| formula | case | method | remark | result |
|---|---|---|---|---|
| dried amorphous SiO2, with strained, exposed Si and 1.4 free OH per nm² | N atom (in C3H8N; bonded to 2 C, and to Si of the surface) of reacted Hf(NEtMe)4 (split into C6H16HfN2 (on O and Si) and 2 × C3H8N (on Si)), coverage 0.69 per nm² | HSE06 ΔSCF on r²SCAN+rVV10 geometries | its lab check passed, but had no case like this; one small patch, and a learned potential made the glass; the surface is metastable, as it has a lower form; other products may be lower | N 1s BE (vs. E<sub>vac</sub> of the adsorbate-free surface, one-point calibration to experiment) 403.80 eV |
| β-Si<sub>3</sub>N<sub>4</sub>(0001) surface with 6.0 NH<sub>2</sub> and 6.0 NH groups per nm² | N atom (in C6H19HfN4; bonded to 2 C and Hf; one of 2 alike) of the adsorbed product of the step N-Hf(NEtMe)3* + N2H4 → N-Hf(NEtMe)2(NHNH2)* + HNEtMe (earlier: Hf(NEtMe)4 binds at N-H and loses NEtMe as HNEtMe), surface coverage 0.67 nm⁻² | PBEsol ΔSCF on r²SCAN+rVV10 geometries | its lab check passed, but had no case like this; the product may have lower forms | N 1s BE (vs. E<sub>vac</sub> of the adsorbate-free surface, one-point calibration to experiment) 401.43 eV; ΔBE(N 1s) vs. the substrate peak 0.88 eV |